Calculated properties

CoCl2/SiH(CH3)3 thermal ALD process for Co on Co(0001), doses: 10 Pa for 2 s then 100 Pa for 10 s, with 5 s purges; a mean-field microkinetic model on optB88-vdW//rev-vdW-DF2 (worse than guessing on published processes) (remark: this model missed its lab check; growth may be false or begin too cold, as the functionals may put it too far downhill; saturation is unsure, as dense layers rebuild the surface; no growth of Co, with solid C favoured); net Co growth per cycle (200 °C): 0.00 atoms/nm²; net Co growth per cycle (300 °C): 0.00 atoms/nm²; net Co growth per cycle (400 °C): 0.0094 atoms/nm²
thermal ALD cycle Co(CH2CHCH2)(CO)3 → purge → SiH2I2 → purge for CoSi2 on the Si-terminated (111) surface of CoSi2, doses: 10 Pa for 2 s then 100 Pa for 10 s, with 5 s purges; a mean-field microkinetic model on r2SCAN+rVV10//rev-vdW-DF2 (worse than guessing on published processes) (remark: this model missed its lab check; growth from the precursor alone may be false; the model has no sink for the precursor's carbon, so any that stays limits growth; no growth of CoSi2, with solid C favoured; that may be false, as this functional puts deposition too far uphill); net Co growth per cycle (100 °C): 0.00 atoms/nm²; net Si growth per cycle (100 °C): 0.00 atoms/nm²